Simulation summary

r2SCAN+rVV10 run on Si(111) surface with Cl termination, reaction H2(g) + Cl* → H* + HCl(g) (exchange with a surface group; the two bonds swap partners) at a surface Si atom, in-plane supercell area 1.15 nm² finished: H-Si distance at the transition state (a bond that the reaction forms) = 1.66 Å, H-Cl distance at the transition state (a bond that the reaction forms) = 1.57 Å, H-H distance at the transition state (a bond that the reaction breaks) = 0.98 Å, Si-Cl distance at the transition state (a bond that the reaction breaks) = 2.59 Å, lower bound on the transition state's imaginary frequency = 864 cm-1